DFT results

At the DFT-r2SCAN level, the (110) surface of Zr2AgIn (P4/mmm) (4.4 Å film) shows an electron work function of 3.90 eV.

According to v2-sregTM, a (010)-oriented monoclinic WInO4 surface (P2_1/c) (7.2 Å film) has a DOS within ~0.2 eV of EF of 0.384 states/eV per atom.

According to DFT-HSE06, a (100)-oriented tetragonal Nb3Ge2 surface (P4/mbm) (3.4 Å film) has a DOS within ~0.2 eV of EF of 0.648 states/eV per atom.

At the DFT-PBEsol level, a (101)-oriented tetragonal Sc3Ir2Ni surface (P4/mmm) (9.0 Å film) shows a DOS within ~0.2 eV of EF of 0.457 states/eV per atom.

According to DFT (LDA), a film, in (110) orientation, of Fe2Ge (about 11 Å thick) has an electron work function of 4.74 eV.

At the r2SCAN+rVV10+SOC level, the (110) surface of Pd4AuZn5 (P4/mmm) (4.1 Å film) shows a DOS within ~0.2 eV of EF of 0.374 states/eV per atom.

According to mBEEF, a (110)-oriented chalcopyrite GaAlAs2 surface (I-42d) (6.0 Å film) has an electron affinity (EA) of 4.97 eV.

According to DFT-HSE06, the O_i⁰ defect in monoclinic Ca3CuRhO6 (C2/c) (44-atom cell) (remark: doubtful) has a computed max. energy gap near EF of 1.404 eV.

According to DFT-PBEsol, monoclinic MgPb7Se7S (Cm) has a CBM effective mass of 0.17 m_e.

At the DFT-PBEsol level, monoclinic Na2CdSiSeS3 (Cm) shows a cell volume per atom of 21.1 Å^3/atom.

At the DFT-HSE06 level, orthorhombic Cd3ZnS4 (Amm2) shows a computed max. energy gap near EF of 2.228 eV and a computed energy separation between the highest filled and lowest empty states of 2.228 eV.

According to DFT-r2SCAN, Al substituting for Sn in stannite Cu2CdSnSe4 (I-42m) (1 in 4) has an energy of substitution of -1.32 eV.

At the DFT-PBEsol level, AlNi6Cu (P4/mmm) shows a net spin moment of 0.28 μ_B/atom.

According to DFT-PBEsol, a (110)-oriented tetragonal WCr8 surface (I4/mmm) (6.1 Å film) has an electron work function of 4.95 eV.

At the HSE12s level, the (11-20) surface of Sr2CoCuP2 (P-6m2) (5.9 Å film) shows an E_vac − E_VBM of 3.69 eV.

At the DFT (LDA) level, the Rb_Sr defect in tetragonal strontium hafnium oxide (1 in 8) (remark: doubtful: it includes the strain energy of another functional's geometry) shows an energy of substitution of 4.83 eV.

According to PBEsol0, the Sn_V defect in monoclinic MgCo2V2O8 (C2/m) (1 in 4) (remark: doubtful) has a computed max. energy gap near EF of 2.106 eV.

At the r2SCAN+SOC level, a (100)-oriented tetragonal CaAu4Cd2 surface (I4/mmm) (7.1 Å film) shows an electron work function of 4.37 eV.

According to DFT-r2SCAN, the (110) surface of MgZrRhZn (F-43m) (4.5 Å film) has a mean nearest-neighbor separation of 2.607 Å, a slab thickness between the outermost nuclei of 2.595 Å and a shortest interatomic contact of 2.538 Å.

According to MS1, the P_In⁰ defect (site 5 of 7) in orthorhombic In7N2PAs4 (Imm2) (28-atom cell, from the pure elements) (remark: doubtful: it includes the strain energy of another functional's geometry) has a defect formation energy of 0.37 eV.

According to vdW-DF3-opt2, a (001)-oriented tetragonal Zr8Cu surface (I4/mmm) (6.3 Å film) has a DOS within ~0.2 eV of EF of 1.446 states/eV per atom.

According to r2SCAN+D4, a (010)-oriented monoclinic In4AlAs3Sb2 surface (Cm) (4.4 Å film) (remark: doubtful: it includes the strain energy of another functional's geometry) has a surface formation energy of 0.52 J m⁻².

According to optPBE-vdW, a (10-10)-oriented hexagonal Ca3STe2 surface (P6_3/mmc) (11.0 Å film) (remark: doubtful: the cells may differ in a second way, such as a distortion that only some of them made, so their differences needn't come from the stated change) has an E_vac − E_VBM of 4.28 eV.

At the DFT-r2SCAN level, Mn3Al8CdSi (P1) (close pair) (remark: doubtful: the cells may be in different spin or electronic states, so their differences needn't come from the stated change) shows an energy of the pair relative to the two isolated defects of -1.470 eV.

According to DFT (LDA), a (110)-oriented L10 TaIr surface (8.1 Å film) has a DOS within ~0.2 eV of EF of 0.978 states/eV per atom.

At the DFT-HSE06 level, the Mg_Ta defect in CuAl2-type Ta2Ni (I4/mcm) (1 in 16) shows an energy of substitution of 1.33 eV.

According to DFT-r2SCAN, the (100) surface of BaIn2Te4 (I422) (8.5 Å film) has an electron affinity (EA) of 3.94 eV.

According to DFT-r2SCAN, orthorhombic Ag2SnS2Se (Cmc2_1) (remark: doubtful) has a hole eff. mass (directional harmonic avg.) of 0.236 m_e.

According to DFT-HSE06, a neutral Al-on-Mg antisite in Mg2Pt4AlSi3 (P-4m2) (40-atom cell) has a DOS within ~0.4 eV of EF of 0.332 states/eV per atom.

At the HLE17 level, a (110)-oriented orthorhombic BaIrP surface (Cmce) (9.1 Å film) (remark: doubtful) shows a DOS within ~0.2 eV of EF of 0.392 states/eV per atom.

According to DFT-r2SCAN, the V_Ga⁰ defect (9-fold site) in tetragonal CoGa5 (I4/mcm) (24-atom cell, Co-rich) has a defect formation energy of 0.39 eV.

According to DFT-HSE06, a film, in (110) orientation, of calcium tin oxide (CaSnO3) (about 12 Å thick (on the ordered crystal's own axes)) has an electron affinity (EA) of 3.53 eV.